Calculated properties

compound  case  method  remark  result
Cu segregated at the Σ9 (114)[1$\bar{1}$0] symmetric tilt grain boundary in fcc Ir  one solute atom per 1.25 nm²  r2SCAN  not checked against measurements; the parted cell's thin grains changed as it relaxed  free-surface segregation energy, ΔE$_{seg}$^FS, relative to substitutional solute in bulk Ir, with the solute where cleavage leaves it (negative = segregation favored) -0.77 eV
chromium at the coincidence-lattice interface of iridium (111) with the titanium-terminated (111) face of TiN  one solute atom per 1.02 nm², matched at 16:13 surface cells, rotated by 13.9°, TiN strained by 0.8% and 0.8%  r2SCAN  not checked against measurements; an idealized interface, with no sites tried inside the TiN; the conductor would break within itself first  ΔE$_{seg}$ (free surface) for a solute moving from a bulk Ir substitutional site onto the Ir fracture surface, negative if bound -0.23 eV